DFT results

r²SCAN predicts that La5SnGe2 (I4/mcm) has a magnetization of 0.13 T and a spin polarization at EF of 61 %.
r²SCAN predicts that the Sc-Co-Al compound Sc4CoAl (F-43m) has a partial DOS of Sc 3d states at EF per eV and Sc atom of 0.69, a partial DOS of Co 3d states at EF per eV and Co atom of 0.32 and a partial DOS of Al 3p states at EF per eV and Al atom of 0.30.